First-principles data

Within TASK, the (100) facet of Fr5Br4I (Immm, no. 71) (5.2 Å thick layer) (remark: doubtful: the result may have an error that comes from the set-up or the analysis) is found to have a calculated band gap of 5.40 eV.

Within BLYP, the (10-10) facet of MgO (P6_3mc, no. 186) (11.3 Å thick layer) is found to have a surface energy of 1.34 J/m². Experimentally, MgO (Fm-3m) has a mean surface energy of 1.2 J/m² (approximate).